Task: estimate the r2SCAN result for an H atom (of a hydroxyl; nearest O at 1.002 and 1.70 Å; its O has Ga at 1.90 Å (which has 4 O), Ga at 2.06 Å (5 O)) at an O vacancy holding two H (charge +2; as one H on metal and a hydroxyl; the missing O was bonded to 1 Ga and 2 Zn; nearest metals Ga at 2.1 Å, Zn at 2.2 Å, Zn at 2.5 Å, Zn at 3.3 Å and Ga at 3.9 Å) in reduced-density amorphous InGaZnO₄ (ρ = 5.53 g cm⁻³) (remark: such values missed their lab check, which had only other elements; a learned potential made the glass).
Answer: C_Q (e²qQ/h) of ²H 0.188 MHz and asymmetry parameter of the nuclear quadrupole interaction 0.07

Q: What does LAK on r2SCAN geometries give for an H atom (neighbours Ga at 1.59 Å (which has 3 O), Zn at 1.77 Å (3 O); nearest O at 2.73 and 2.84 Å) at an O vacancy holding two H (charge 0; as two H on metals; the missing O was bonded to 2 Ga and 1 Zn; nearest metals Ga at 1.7 Å, Zn at 1.9 Å, Ga at 2.9 Å, Zn at 3.4 Å and Zn at 3.6 Å) in amorphous Ga-Zn oxide (Ga:Zn = 1:5) (remark: such values missed their lab check, which had only other elements; a learned potential made the glass; includes a lasting rearrangement of the glass)?
A: The C_Q (e²qQ/h) of ²H is 0.094 MHz and the asymmetry parameter of the nuclear quadrupole interaction is 0.14.

Q: What does HSE06 on r2SCAN geometries give for an H atom (neighbours Zn at 1.59 Å (which has 3 O), Zn at 1.68 Å (4 O); nearest O at 2.30 and 2.51 Å) at an O vacancy holding one H (charge -1; as H on metal; the missing O was bonded to 2 In and 2 Zn; nearest metals In at 1.6 Å, In at 1.9 Å, In at 2.5 Å, Zn at 2.5 Å and Zn at 2.8 Å) in amorphous phase of In-Ga-Zn-O with 5:1:6 cation stoichiometry (remark: such values missed their lab check, which had only other elements; a learned potential made the glass; it may ionize in a larger cell; metals trap two of the electrons, and in HSE06 such forms are almost never as stable as charge +1; includes a lasting rearrangement of the glass)?
A: The C_Q (e²qQ/h) of ²H is 0.072 MHz and the asymmetry parameter of the nuclear quadrupole interaction is 0.41.

Task: estimate the LAK on r2SCAN geometries result for an H atom (neighbours Ga at 1.58 Å (which has 3 O), Zn at 2.05 Å (4 O); nearest O at 2.40 and 2.52 Å) at interstitial H (charge -1; as H on metal; nearest metals Ga at 1.6 Å, Zn at 2.1 Å, Ga at 2.7 Å, Ga at 3.1 Å and Ga at 3.2 Å) in amorphous phase of In-Ga-Zn-O with 1:2:1 cation stoichiometry (remark: such values missed their lab check, which had only other elements; a learned potential made the glass; usually not the lowest form at this charge; includes a lasting rearrangement of the glass).
Answer: C_Q (e²qQ/h) of ²H 0.075 MHz and asymmetry parameter of the nuclear quadrupole interaction 0.21

Task: estimate the LAK on r2SCAN geometries result for an H atom (of a hydroxyl; nearest O at 0.985 and 1.67 Å; its O has Ga at 1.94 Å (which has 5 O), In at 2.20 Å (6 O)) at interstitial H (charge -1; as a hydroxyl; nearest metals Ga at 2.5 Å, Ga at 2.6 Å, In at 2.7 Å, In at 2.7 Å and In at 2.8 Å) in amorphous phase of In-Ga-Zn-O with 2:1:1 cation stoichiometry (remark: such values missed their lab check, which had only other elements; a learned potential made the glass; metals trap two of the electrons, and in HSE06 such forms are almost never as stable as charge +1; includes a lasting rearrangement of the glass).
Answer: C_Q (e²qQ/h) of ²H 0.218 MHz and asymmetry parameter of the nuclear quadrupole interaction 0.04

Q: What does r2SCAN give for an H atom (neighbours Ga at 1.55 Å (which has 4 O), Ga at 2.04 Å (4 O); nearest O at 2.47 and 2.53 Å) at an O vacancy holding one H (charge -1; as H on metal; the missing O was bonded to 3 Ga; nearest metals Ga at 2.1 Å, Ga at 2.2 Å, Ga at 2.3 Å, Ga at 3.1 Å and Ga at 3.7 Å) in amorphous In-Ga mixed oxide with a molar In-to-Ga ratio of 1:5 (remark: such values missed their lab check, which had only other elements; a learned potential made the glass; metals trap two of the electrons, and in HSE06 such forms are almost never as stable as charge +1; includes a lasting rearrangement of the glass)?
A: The C_Q (e²qQ/h) of ²H is 0.096 MHz and the asymmetry parameter of the nuclear quadrupole interaction is 0.04.

Task: estimate the LAK on r2SCAN geometries result for an H atom (neighbours Ga at 1.56 Å (which has 3 O); nearest O at 2.92 and 2.95 Å) at an O vacancy holding one H (charge +1; as H on metal; the missing O was bonded to 1 In, 1 Ga and 1 Zn; nearest metals Ga at 1.9 Å, Zn at 2.3 Å, In at 2.6 Å, Zn at 3.0 Å and In at 3.5 Å) in amorphous In-Ga-Zn oxide (In:Ga:Zn = 4:2:3) (remark: such values missed their lab check, which had only other elements; a learned potential made the glass).
Answer: C_Q (e²qQ/h) of ²H 0.078 MHz and asymmetry parameter of the nuclear quadrupole interaction 0.09

Q: What does HSE06 on r2SCAN geometries give for an H atom (neighbours Zn at 1.65 Å (which has 3 O), In at 1.92 Å (5 O); nearest O at 2.50 and 2.55 Å) at an O vacancy holding one H (charge -1; as H on metal; the missing O was bonded to 1 In, 2 Ga and 1 Zn; nearest metals Ga at 1.7 Å, Ga at 1.7 Å, Zn at 1.9 Å, In at 2.6 Å and Ga at 3.2 Å) in amorphous In-Ga-Zn oxide (In:Ga:Zn = 1:3:6) (remark: such values missed their lab check, which had only other elements; a learned potential made the glass; metals trap two of the electrons, and in HSE06 such forms are almost never as stable as charge +1)?
A: The C_Q (e²qQ/h) of ²H is 0.080 MHz and the asymmetry parameter of the nuclear quadrupole interaction is 0.08.

Q: What does r2SCAN give for an H atom (of a hydroxyl; nearest O at 0.973 and 1.95 Å; its O has Zn at 1.93 Å (which has 4 O), Zn at 2.00 Å (4 O)) at interstitial H (charge -1; as a hydroxyl; nearest metals Zn at 2.5 Å, Zn at 2.7 Å, Zn at 2.8 Å, Ga at 2.9 Å and Ga at 3.0 Å) in amorphous Ga-Zn mixed oxide with a molar Ga-to-Zn ratio of 1:2 (remark: such values missed their lab check, which had only other elements; a learned potential made the glass; it may ionize in a larger cell; metals trap two of the electrons, and in HSE06 such forms are almost never as stable as charge +1)?
A: The C_Q (e²qQ/h) of ²H is 0.268 MHz and the asymmetry parameter of the nuclear quadrupole interaction is 0.08.

Task: estimate the LAK on r2SCAN geometries result for an H atom (of a hydroxyl; nearest O at 0.986 and 1.77 Å; its O has Ga at 1.93 Å (which has 4 O), In at 2.17 Å (6 O)) at interstitial H (charge -1; as a hydroxyl; nearest metals Ga at 2.4 Å, In at 2.6 Å, Ga at 2.6 Å, In at 3.0 Å and Zn at 3.1 Å) in amorphous In-Ga-Zn oxide (In:Ga:Zn = 2:3:1) (remark: such values missed their lab check, which had only other elements; a learned potential made the glass; metals trap two of the electrons, and in HSE06 such forms are almost never as stable as charge +1).
Answer: C_Q (e²qQ/h) of ²H 0.223 MHz and asymmetry parameter of the nuclear quadrupole interaction 0.13

Q: What does r2SCAN give for an H atom (neighbours Zn at 1.64 Å (which has 3 O), In at 1.85 Å (5 O); nearest O at 2.36 and 2.66 Å) at an O vacancy holding one H (charge -1; as H on metal; the missing O was bonded to 2 In and 2 Zn; nearest metals Ga at 1.6 Å, In at 1.6 Å, Zn at 2.1 Å, Ga at 3.2 Å and Zn at 3.4 Å) in amorphous phase of In-Ga-Zn-O with 3:1:1 cation stoichiometry (remark: such values missed their lab check, which had only other elements; a learned potential made the glass; it may ionize in a larger cell; metals trap two of the electrons, and in HSE06 such forms are almost never as stable as charge +1)?
A: The C_Q (e²qQ/h) of ²H is 0.089 MHz and the asymmetry parameter of the nuclear quadrupole interaction is 0.03.